With r2SCAN, we obtain for an O vacancy occupied by one H in amorphous indium–gallium–tin–zinc oxide with In:Ga:Sn:Zn = 2:1:1:2 (Ga–H configuration (1.65 Å), 2.48 Å between H and the closest O, charge state q = -1) (remark: a learned potential made the glass; this method's wavenumbers just missed their lab check) a highest harmonic wavenumber of H of 1566 cm-1 and a Bader atomic charge of H of -0.48 e.
Calculations on the Li_i–Au_Si pair in diamond cubic Si (charge +1, spin 3/2, about C3v symmetry, nucleus: Au with 4 Si at 2.42 to 2.47 Å and 1 Li at 2.47 Å, part of the defect and with the most spin) with PBEsol on HSE06 geometries (remark: the ground state is unsure) yield an atomic spin population (Voronoi partitioning) of 0.369 electrons.
With rev-vdW-DF2//r2SCAN+rVV10, we obtain for the reaction PCl3(g) → PCl2* + Cl* (dissociative adsorption) at two bonded surface atoms (bare Ge and bare Ge) on H-terminated Ge(110) except at the reaction site (slab model with a 1.36 nm² lateral cell) (remark: not checked against measurements) a precursor-state adsorption energy before reaction (negative = bound) of -0.41 eV and an E(product) − E(separated reactants) of -1.87 eV.
Calculations on the Mg_Zr–Cl_O pair in baddeleyite (ZrO2) (charge 0, spin 1/2, on the O site with 3 Zr at a mean 2.09 Å, about C1 symmetry, nucleus: Zr with 7 O at 2.05 to 2.33 Å, 2.15 Å from the atom with the most spin) with PBEsol on HSE06 geometries (remark: this charge is never the stable one; the isotropic part lacks core polarization) yield a ⁹¹Zr anisotropic hyperfine coupling constant b (A∥ = a + 2b) of 0.28 MHz.
Calculations on the etch step (*O)SiCl3 + HCl(g) → *OH + SiCl4(g) (HCl breaking the last Si-O back bond; once the site has reacted with 2 HCl) on amorphous SiO2 with 4.1 OH per nm² (at the Si that starts bonded to O at 1.61, Cl at 2.01, Cl at 2.03 and Cl at 2.04 Å, whose 1.61 Å bond breaks, 1.45 nm² cell) with HSE06-D3(BJ)//r2SCAN+rVV10 (remark: not checked against measurements; one patch of a glass that a learned potential made; one site of one small amorphous model; the surface is metastable, as it has a lower form) yield an adsorption energy of the pre-reaction complex (negative if exothermic) of -0.31 eV and an E(separated products) − E(separated reactants) of 0.29 eV.
Calculations on the first transition state in the aqueous cleavage of the Ga-Sb bond of GaCl2(H2O)-SbH2 (a cluster model of GaSb) by OH⁻ (3 further explicit waters, etchant at 1 mol/L, hydrolysis; at this point: Ga-O forms and Ga-Sb breaks) with B3LYP-D4/C-PCM yield a d(Ga–Sb) for the bond to the leaving group of 3.478 Å, an unsigned wavenumber of the imaginary mode of 113 cm-1, a bond-forming Ga–O distance of 1.968 Å and an angle of the bond being formed to the leaving-group bond of 74 degrees.
With RPBE, we obtain for a Si dangling bond backed by three C near the nitrided SiO2/4H-SiC interface on the polar faces (0.7 Å into the 4H-SiC from interface 1, the Si face, (0001), of 4H-SiC against nitrided SiO2, total charge 0, reaction: Si• + NH3 → Si-NH2 + H) (remark: one path at one site in one model; the bonds that change differ from those named; not checked against measurements) an Ea,rev of 0.03 eV.
Calculations on CuAl2 (I4/mcm) (C16 structure, in shear on (110) along [1-11], other stresses relaxed) with r2SCAN yield a relative volume change at 18.4% shear strain of 0.7 %, a relative volume change at 19.2% shear strain of 0.9 %, a relative volume change at 21% shear strain of 1.0 %, a relative volume change at 22.8% shear strain of 1.2 % and a relative volume change at 24.5% shear strain of 1.3 %.
Calculations on HCOOH(ads) → CHOH(ads) + O(ads) on Ru(0001) at a Cl precoverage of 5.9 nm⁻² (slab area 1.02 × 10⁻¹⁴ cm² per cell) with harmonic transition-state theory on rev-vdW-DF2 (remark: this method missed its lab check on clean surfaces' barriers; any barrier to entering the layer is left out) yield a log₁₀ of the reaction probability per gas-surface collision at 300 °C, without blocking by the layer of -7.0.
With rev-vdW-DF2, we obtain for the band of the antisymmetric deformation of CH3 bonded to Sn (4 modes per cell) at the reacting site after the step O-SnMe3* + H2O → O-SnMe2(OH)* + CH4 (earlier: SnMe4 binds at O-H and loses Me as CH4) on amorphous InGaZnO4 with a surface OH density of 6.9 nm⁻² (computational cell 1.2 nm² in area) (remark: such values missed their lab check in r2SCAN+rVV10; one small patch, and a learned potential made the glass; the product may have lower forms) an intensity-weighted mean harmonic frequency of 1400 cm-1.
With PBEsol (partly with r2SCAN force constants) + T-matrix and Boltzmann transport, we obtain for the point defect La_Ga in wurtzite GaN (1×10²⁰ defects per cm³ in the +1 charge state, 1 unpaired spin each, without phonon-carrier scattering, isotropic average) (remark: the same calculation in r2SCAN missed its lab check on dopants that give free carriers; the defect's scattering is probably a little low; leaves out scattering by the defect's spin or reorientation; rough, as its electronic state depends on the k-points; sensitive to a small gap between the defect's levels) a lattice thermal conductivity (LTC) at T = 200 K of 90.8 W m⁻¹ K⁻¹, a lattice thermal conductivity (LTC) at T = 400 K of 60.5 W m⁻¹ K⁻¹ and a lattice thermal conductivity (LTC) at T = 600 K of 46.5 W m⁻¹ K⁻¹.
Calculations on a surface Ti atom (bonded to H and 9 Ti; level with the adsorbate-free surface's top heavy atom; one of 2 alike) beside the adsorbed product of the step N2H4 → NHNH2* + H* (N2H4 dissociates at a bond to H) on adsorbate-free Ti(0001) (coverage 0.84 × 10¹⁴ cm⁻²) with r2SCAN+rVV10 (remark: the product may have lower forms) yield a bond length d(Ti-H) of 1.98 Å, a length of the shortest titanium–titanium bond of 2.75 Å and a maximum bond distance r_max(Ti–Ti) of 2.97 Å.
Calculations on BeTe (F-43m) (in tension along [100], other stresses relaxed) with r2SCAN yield a dilatation at 1% applied strain in tension of 0.5 %, a dilatation at 2.5% applied strain in tension of 1.2 %, a dilatation at 5% applied strain in tension of 2.4 %, a dilatation at 7.5% applied strain in tension of 3.8 %, a dilatation at 10% applied strain in tension of 5.3 % and a dilatation at 12.5% applied strain in tension of 6.9 %.
With r2SCAN molecular dynamics, we obtain for the recoil ejection of WH from the surface of surface obtained by adding 7.1 H atoms per nm² to bare W(110) (collective kick of the WH unit (shared ligands in) along the surface normal, outward, 10 W–W, 2 W–H and 2 H–W bonds to the surface, W at −1.07 Å relative to the highest atom, 0.85 nm² cell, 0 K, one 11.43 eV trajectory, departing species = kicked atoms with ligands that went along, minus any shed) a maximum backward pull on the departing fragment of 4.09 eV/Å and a height of the departing fragment above its starting position at the greatest restoring force of 1.65 Å.
Calculations on the point defect Mg_B in hexagonal BN (at the measured lattice, charge 0, spin 1/2, about C1 symmetry, nucleus: B with 3 N at 1.42 to 1.45 Å, 1.42 Å from the atom with the most spin) with DD-PBE0 on HSE06 geometries yield an isotropic ¹¹B hyperfine coupling constant of -15.1 MHz, a dipolar hyperfine coupling T of ¹¹B (A∥ = a_iso + 2T) of 4.48 MHz, a boron-11 quadrupole coupling constant (QCC) of 3.70 MHz and an atomic spin population (Voronoi partitioning) of 0.002 electrons.
With r2SCAN+rVV10//rev-vdW-DF2, we obtain for the reaction H2* → 2 H* on Al-terminated Al3Ta(110) precovered with 6.5 I per nm² (1.4 nm² cell) (remark: the same calculation in rev-vdW-DF2 missed its lab check on clean surfaces' barriers; the surface itself rearranges; the layer rearranges into a lower form than its reference; the layer has a lower arrangement that the search missed; the layer rearranges into a higher form than its reference, and a lower one may exist; the saddle is mainly another motion than the bond's breaking) a reverse barrier referenced to the products adsorbed separately of 1.30 eV.
Calculations on a surface Hf atom (bonded to 6 O; 0.9 Å below the adsorbate-free surface's top heavy atom) beside reacted SiMe3(NHSiMe3) (split into C3H10NSi (on Hf) and C3H9Si (on O)) on pristine (001) facet of m-HfO2 (coverage 0.95 × 10¹⁴ cm⁻²) with r2SCAN on r2SCAN+rVV10 geometries (remark: the surface is metastable, as it has a lower form; other products may be lower) yield a Q_Bader of Hf (ground state) of 2.63 e and a Bader charge on Hf in the core-hole state, including the charge of the hole of 2.77 e.
Calculations on the reaction NH3* → NH2* + H* on Ir(211) precovered with 1.8 CH2CHCH2 per nm² (1.09 nm² cell) with rev-vdW-DF2 (remark: this method missed its lab check on clean surfaces' barriers) yield a transition-state energy relative to the adsorbed reactant of 0.93 eV, a reverse barrier referenced to the products adsorbed separately of 1.62 eV and a transition-state destabilization relative to the clean surface, both energies referenced to the gas (positive = less stable) of 0.33 eV.
With r2SCAN on HSE06 geometries, we obtain for the point defect Ag_In in bixbyite In2O3 (Ia-3, #206) (charge -1, spin 1/2, on the In site with 6 O at a mean 2.19 Å, about C2 symmetry, nucleus: In with 6 O at 2.15 to 2.23 Å, 3.34 Å from the atom with the most spin, mean of 2 alike) an indium-115 quadrupole coupling constant eQV_zz/h of -96.8 MHz and an atomic spin population (Voronoi partitioning) of -0.002 electrons.
Calculations on polar orthorhombic (Pca21) Hf0.5Zr0.5O2 with Sc on 12.5% of the cation sites and compensating vacancies on 3.12% of the O sites ((001) thin film, in-plane biaxial strain 0%, one Hf14Zr14Sc4O62 quasirandom supercell, homogeneous ferroelectric switching with the path passing through the tetragonal polymorph) with PBEsol (remark: not checked against measurements) yield an activation barrier for ferroelectric switching of 25.1 meV per formula unit, an energy of the polarization-reversed state with respect to the starting state, for a fixed dopant arrangement of 6.9 meV per formula unit and a half the switched polarization along c of 42.7 μC cm⁻².
With PBEsol, we obtain for the band of the antisymmetric Ge-H stretch of GeH3 bonded to Si (4 modes per cell) at the reacting site after the step Ge2H6(g) → GeH3* + GeH3* (at the two atoms of one dimer (bare Si and bare Si)) on (2×1)-reconstructed Si0.5Ge0.5(001) surface terminated with hydrogen except at the reaction site (computational cell 2.5 nm² in area) (remark: not checked against measurements; the product may have lower forms; rough, from few k-points) an absolute IR intensity A per cell (E ∥ surface, both directions summed) of 550 km/mol.
With binary-encounter-Bethe (BEB) theory on Hartree-Fock orbitals with an ωB97M-V threshold, we obtain for gaseous YCl2(NMe2) (name: dichloro(dimethylamido)yttrium) (remark: not checked against measurements) a Maxwellian-averaged ionization rate coefficient at an electron temperature of 2 eV of 5e-16 m³/s, a Maxwellian-averaged ionization rate coefficient at an electron temperature of 3 eV of 3.9e-15 m³/s, a Maxwellian-averaged ionization rate coefficient at an electron temperature of 5 eV of 2.5e-14 m³/s and a Maxwellian-averaged ionization rate coefficient at an electron temperature of 10 eV of 1.3e-13 m³/s.
Calculations on a surface Si atom (bonded to 4 N; 0.5 Å below the adsorbate-free surface's top heavy atom) beside reacted CHF3 (split into CHF (on N) and 2 × F (on Si)) on clean β-Si3N4(0001) slab (coverage 0.67 × 10¹⁴ cm⁻²) with r2SCAN ΔSCF on r2SCAN+rVV10 geometries (remark: its lab check passed, but had no case like this; the surface is metastable, as it has a lower form; other products may be lower; less sure, as electrons probably drifted into a level that the hole pulls down) yield a BE(Si 2p3/2) relative to E_vac of the surface prior to adsorption (single-line experimental calibration) of 108.15 eV, a Si 2p3/2 core-level shift with respect to the substrate line of 1.34 eV and a final-state contribution to the Si 2p3/2 core-level shift relative to the substrate peak of -0.67 eV.
With rev-vdW-DF2, we obtain for the band of the wag of CH2 bonded to C and three Mo (one mode per cell) at the reacting site before the step Et* + H* → C2H6 (earlier: C2H6 dissociates at a bond to H) on bare Mo(110) (1.1 nm² cell) (remark: such values missed their lab check in r2SCAN+rVV10) a harmonic vibrational wavenumber ν̃ of 1164 cm-1.